Calculated properties

PtPdSe₂O₆ [P-1] was studied in r2SCAN+rVV10, where its CBM effective mass equals 1.49 m_e.
ordered AlTe₀.₅Se₀.₅ [P-3m1] was studied in PET-OMAD-S+D3(BJ) (machine-learned potential), where its heat of formation equals -0.38 eV/atom.